Calculated properties

Mo4Eu2O15 (#2)
functional: r²SCAN
E_VBM − E_VBM(opposite spin): 0.09 eV
CBM offset between the two spin channels: 2.35 eV